[transition-state theory on rev-vdW-DF2//r2SCAN+rVV10 (no better than guessing on published processes)] bare Mo(110) versus AlN(0001), with NH2 on three in four of the top Al atoms and NH3 on the rest, initial uptake of MoO2Cl2 after the inhibitor ethanol (100 Pa; a layer with a one-molecule gap in each cell wherever it stays), precursor at 10 Pa (remark: this method missed its lab check on sticking probabilities; first steps on ideal surfaces, not a film's selectivity; the limits are for a further step that takes 1 s or no time; this approach missed its lab check on selectivity; uptake on AlN is rough; uptake on Mo(110) is rough): lower bound on log10 of the ratio of uptake rates, Mo(110) to AlN, at 250 °C = 3.9, lower bound on log10 of the ratio of uptake rates, Mo(110) to AlN, at 400 °C = 4.4, lower bound on log10 of the ratio of uptake rates, Mo(110) to AlN, at 550 °C = 4.6, upper limit of log10(R_Mo(110)/R_AlN) for uptake at 250 °C = 7.1, upper limit of log10(R_Mo(110)/R_AlN) for uptake at 400 °C = 6.8, upper limit of log10(R_Mo(110)/R_AlN) for uptake at 550 °C = 6.6